DFT results

Q: What does r²SCAN give for MgNi2Al (space group Fm-3m)?
A: The unit cell dimension a is 5.856 Å, the D$_{calc}$ is 5.580 g/cm^3, the mean NN distance is 2.536 Å and the smallest interatomic separation is 2.536 Å.

Task: estimate the r²SCAN+D3(BJ) result for V$_{Nb}^{×}$ in barium metaniobate (BaNb$_{2}$O$_{6}$) (space group C2/m) (27-atom cell, from the pure elements) (remark: doubtful: it includes the strain energy of another functional's geometry).
Answer: formation energy E$_{f}$ 13.7 eV

Task: estimate the PBEsol result for Y substituting for Sc (5-fold site) in Sc3AlO6 (space group C2/m) (1 in 12).
Answer: substitution energy E$_{sub}$ -0.5 eV

Task: estimate the optB88-vdW result for Y8O5N (space group C222) (remark: doubtful: it includes the strain energy of another functional's geometry).
Answer: ΔE$_{f}$ -2.7 eV atom⁻¹

Q: What does r²SCAN+rVV10 give for V$_{Zr}^{×}$ (site 1 of 2) in Zr$_{4}$TiZn (space group Cmmm) (36-atom cell, from the pure elements)?
A: The formation energy E$_{f}$ is 2.3 eV.

Task: estimate the HSE06 result for the (110) facet of nickel pyrophosphate (Ni$_{2}$P$_{2}$O$_{7}$) (space group C2/m) (5.0 Å film) (remark: not the ground state).
Answer: computed E$_{gap}$ 4.2 eV

Q: What does SOGGA give for the (110) facet of Ti$_{3}$Ir$_{2}$Pt (space group P4/mmm) (8.1 Å film)?
A: The E$_{vac}$ − E$_{F}$ is 4.2 eV.

Q: What does r²SCAN+rVV10 give for Sc$_{Fe}^{×}$ in ScBiFe$_{2}$O$_{6}$ (space group Amm2) (30-atom cell) (remark: not the ground state)?
A: The computed widest band gap in the vicinity of the Fermi level is 1.412 eV and the computed HOMO-LUMO gap is 1.412 eV.

Task: estimate the PBEsol result for Sn3Si3C2 (space group Pmm2).
Answer: mean density of states in a window of roughly ±0.4 eV centred on E$_{F}$ 0.216 states/eV per atom

Q: What does SCAN+rVV10 give for Sn substituting for Ga (site 1 of 2) in HfTiFe2Ir2Ga2 (space group P-4m2) (1 in 8) (remark: doubtful: the moment doesn't fit the electron count, so bands are partly filled on this k-mesh)?
A: The net spin magnetization integrated over the cell is 0.803 μB and the largest single-site spin moment (m$_{max}$) is 1.117 μB.

Q: What does r²SCAN+D3(BJ) give for a neutral S vacancy (next to 1 Nb and 2 Ta) in Ta2NbMoS8 (space group Pmm2) (24-atom cell)?
A: The average outward breathing displacement of the defect's nearest neighbours is 0.147 Å and the largest displacement magnitude among host-lattice atoms is 0.402 Å.

Q: What does MACE-MPA-0 (machine-learned potential) give for La$_{4}$PdNi (space group P4/mcc)?
A: The c$_{11}$ is 41.36 GPa, the c$_{12}$ is 65.73 GPa, the c$_{13}$ is 29.40 GPa, the c$_{33}$ is 49.91 GPa and the c$_{44}$ is 6.58 GPa.